{"formula": "NbMoTe3I", "sg": "Pmmn", "xc": "r2SCAN+rVV10", "step in the vacuum level across a free layer [eV]": 0.00}
{"formula": "β′-As2Te3", "sg": "P21/m", "xc": "r2SCAN+D4", "step in the vacuum level across a free layer [eV]": 0.00}